formula, case, theory, remark, result
Ruddlesden-Popper phase Sr2TiO4 with 1 Ca substituted for Sr in a cell of 4 formula units, "stress-free, space group Cm, the ideal Ruddlesden-Popper cell's axes a ≤ b", DFT (LDA), "the same calculation in r2SCAN+rVV10 missed its lab check; the cell is polar, so this may be a frozen ferroelectric's response", soft-mode share of the ionic permittivity along a 0.35
anatase-phase TiO2 in which 4 Zn and 8 Sb replace Ti atoms in a cell of 12 formula units, "lowest arrangement found, stress-free, space group Cm, the ideal anatase cell's axes a ≤ b", DFT (LDA), "the same calculation in r2SCAN+rVV10 missed its lab check; the gap is narrow, which makes responses unsure", soft-mode share of the ionic permittivity along a 0.29; soft-mode share of the ionic permittivity along b 0.21; soft-mode share of the ionic permittivity along c 0.19
rocksalt MgO with 4 Mg replaced by Be in a supercell of 16 formula units, "one quasi-random cell, (111) film at +1% biaxial strain, space group P1, pseudocubic axes a ≤ b ≤ c", r2SCAN+rVV10, this method missed its lab check; for one orientation of the dopants; r2SCAN+rVV10 missed a lab check of how strain shifts anatase's soft mode, soft-mode share of the ionic permittivity along a 0.08; soft-mode share of the ionic permittivity along c 0.10